DFT results

Compound; Symmetry; System; Method; Remark; Calculated Eg [eV]; experimental value
FeCoNi; -; (001) slab, ~11 Å thick, indexed on the ordered crystal's axes; HISS; -; 0.0; -
PdZrSb2; P4/nmm; (100) facet, 8.5 Å thick; vdW-DF3-opt2; -; 0.0; -
Na4CdAs2; R-3m; (11-20) facet, 12.8 Å thick; HSE06; -; 0.9; -
CuSbS; Pnma; -; HISS; -; 0.9; -
Lu2S2Te; Immm; -; SG4; -; 1.6; -
CdPbO3; R-3; (10-11) facet, 9.3 Å thick; r2SCAN; -; 0.6; -
Hf2Co2In; P4/mbm; (100) facet, 10.6 Å thick; HSEsol; -; 0.0; -
CaBi2F8; I4/mmm; -; WC; -; 3.6; -
α-OsP4; P21/c; (010) surface, 9.3 Å film; HSE06; -; 1.0; bulk OsP4 (r, CdP4 type, P21/c): band gap 0.4 eV (powder, 300 to 500 K, thermal gap, twice the resistivity activation energy, resistivity vs temperature)
PtB; I4/mmm; -; HISS+SOC; -; 0.0; -
Nb6Cu7; R-3m; (10-11) facet, 8.4 Å thick; HISS; -; 0.0; -
MnAuO3; P21/m; -; LDA+U; not the ground state; 0.4; -